Calculated properties

[HSE06 ΔSCF on r2SCAN geometries] non-crystalline InGaZnO₄, In atom (with a share of the trapped electrons; neighbours O at 2.11, 2.12, 2.19 and 2.36 Å; nearest metal In at 3.07 Å; 1.75 Å from the defect) at an O vacancy (charge 0; the missing O was bonded to 3 In and 1 Ga; nearest metals In at 1.8 Å, In at 2.0 Å, In at 2.2 Å, Ga at 2.4 Å and Ga at 3.3 Å) (remark: not checked against measurements; a learned potential made the glass): In 3d binding energy relative to the average for indium in the defect-free film = -0.27 eV